{"compound": "ZnHgSe2", "space_group": "P-4m2", "method": "revPBE+D3", "volume [Å³/atom]": 25}